Simulation summary

Na3BeAlSi2O8 [P21212] | DFT-HSE06 | theoretical energy band gap: 6.22 eV
Ba2SrTeO6 [C2/m] | DFT-r2SCAN | theoretical energy band gap: 4.25 eV
Ca2ScSbO6 [P21/c] | DFT-HSE06 | theoretical energy band gap: 5.78 eV
lithium tetrafluoroborate [P3121] | DFT-HSE06 | theoretical energy band gap: 10.85 eV